| formula | space group | theory | calculated bandgap [eV] | measured |
|---|---|---|---|---|
| cubic BaZrO3 | Pm-3m, no. 221 | DD-r²SCANH with spin-orbit coupling | 5.57 | band gap 5.3 eV (cubic perovskite) |
| rhombohedral BaHgO2 (barium mercury oxide) | R-3m, no. 166 | r2SCAN | 2.89 | - |